According to PBE+D3(BJ), In4NSb3 [P3m1] has a volume per atom of 30.2 Å^3/atom. At the PET-MAD-S 1.6 (machine-learned potential) level, TiSi2O6 [C2] (+0.8% uniaxial strain along [010]) shows a volume per atom of 14.6 Å^3/atom.